First-principles data

C5A3 (pentacalcium trialuminate)
functional: hybrid DFT (HSE06)
theoretical smallest direct gap: 6.00 eV

cubic actinium oxide (Ac2O3) [Ia-3]
functional: hybrid DFT (HSE06)
theoretical band-gap energy: 3.98 eV

tetragonal Ca2HfZr2C3O2 [I4/mmm]
functional: DFT (r2SCAN)
compression modulus: 170 GPa

Co8Al7 [P-3m1]
functional: DFT (r2SCAN)
calculated density: 6.46 g/cm³
ΔE vs. competing phases: 16 meV atom⁻¹
cohesive energy E_c: 4.68 eV per atom
density of states at the Fermi energy: 0.29 per eV per atom

orthorhombic VMn5Sn10Sb2 [F222]
functional: r²SCAN+rVV10
volume: 20.6 Å^3/atom

monoclinic ThPaSe4 [P2/m], (001) face
functional: r²SCAN+D4
specific surface energy: 0.11 J/m^2

monoclinic GeTa2O6 [C2/c]
functional: r²SCAN+rVV10
calculated density: 7.87 g/cm³
ΔE vs. competing phases: 25 meV atom⁻¹
cohesive energy E_c: 6.93 eV per atom

monoclinic BeGa23Nb5PO48 [Cm]
functional: r²SCAN, without spin-orbit coupling, at 300 K
electron DOS mass: 1.24 m0
hole density-of-states effective mass: 6.84 m0

rhombohedral Ir2SbAsS2 [R3]
functional: r²SCAN+rVV10
net magnetization: 0.00 μB/atom

tetragonal uranium oxytelluride (UOTe) [P4/nmm]
functional: r²SCAN+rVV10
heat of formation: -2.42 eV per atom

Cs3BiV2O8 [P-3m1], (0001) surface
functional: DFT (r2SCAN)
specific surface energy: 0.28 J/m^2

trigonal ScHfO2 [P-3m1]
functional: DFT (r2SCAN)
shear modulus of elasticity: 76 GPa
tensile modulus: 199 GPa